r2SCAN+U run on CeCoF₆ (R3̄m, rhombohedral) finished: calculated minimum vertical gap between the valence and conduction bands = 1.08 eV
HSE06 hybrid DFT run on LiCrMo₂O₈ (P1̄, triclinic) finished: calculated minimum vertical gap between the valence and conduction bands = 3.97 eV